Simulation summary

When Te substituting for Bi in Bi2Ge3O9 (space group P63/m) (1 in 4) is calculated with r2SCAN+D3(BJ), the lattice constant a is 7.016 Å, the lattice constant c is 9.756 Å, the mean distance from the doped site to its 3 nearest neighbours is 1.956 Å and the change in volume per atom is 0.701 %.